Crystal; Symmetry; System; Method; Remark; Surface formation energy [J/m2]
CsHgSb; Pbca; (011) surface; DFT-r2SCAN; -; 0.20
Zr3NbN2(001) slab; Amm2, no. 38; -; DFT-PBEsol; -; 2.35
K2HfReO6(210) slab; Fm-3m, no. 225; -; r2SCAN+rVV10; -; 1.42
Ba3Sr2Ge2N6(11-2) slab; C2/c, no. 15; -; DFT-r2SCAN; -; 0.75
Zn3InPTe3; R3m; (11-20) surface; DFT-r2SCAN; -; 0.41
Al4Si3O12(101) slab; I-42d, no. 122; -; DFT-r2SCAN; -; 1.81
InSn4(20-21) slab; P6/mmm, no. 191; -; DFT-PBEsol; -; 0.47
Li3Cd2SiAs; P-4m2; (112) surface; DFT-r2SCAN; -; 0.63
body-centered cubic sulfur hexafluoride(211) slab; -; -; r2SCAN+rVV10; -; 0.04
Sr4BiSbTe(010) slab; I212121, no. 24; alternate slab termination; r2SCAN+rVV10; may be polar; 0.84
Ir4Si5(110) slab; P21/m, no. 11; -; DFT-r2SCAN; -; 1.64
SrCaIn4Sb2As2(10-10) slab; P-3m1, no. 164; -; r2SCAN+rVV10; -; 0.69